Crystal; Space group; System; Functional; Remark; Result
Cs2Li3At5; C2/m, #12; (010) surface, 9.6 Å film; DFT-HSE06; -; theoretical minimum direct energy gap 3.891 eV
Bi4Si3O12; I-43d; Nb substituting for Bi, 1 in 8; DFT-r2SCAN; -; total magnetic moment per cell 2 μ_B
TiSn2PtSe8; P3m1, #156; neutral point defect V_Sn (site 2 of 2), 36-atom cell; r²SCAN+rVV10; doubtful: the moment doesn't fit the electron count, so bands are partly filled on this k-mesh; "total magnetic moment per cell 1.372 μ_B; maximum local spin moment 0.282 μ_B"
BiVO4; Pnna, #52; point defect W_V, 1 in 8; DFT-HSE06; -; "theoretical maximum gap around the Fermi energy 1.872 eV; theoretical HOMO-LUMO energy gap ΔEHL 0.576 eV; total magnetic moment per cell 1 μ_B; maximum local spin moment 0.453 μ_B"
Hf5Te4; I4/m, #87; -; DFT-r2SCAN; -; volume 24 Å³/atom
SrGe2O5; P-1, #2; point defect Al_Ge (site 1 of 3), 1 in 8; MACE-MPA-0 (machine-learned potential); -; ΔE_sub -2.5 eV
BaSr2Sc2O6; I4/mmm, #139; (101) surface, 12.0 Å film; DFT-r2SCAN; -; surface energy σ 0.7 J m-2
MnCuIn2; P4/mmm, #123; -; DFT-PBEsol; -; incompressibility 97 GPa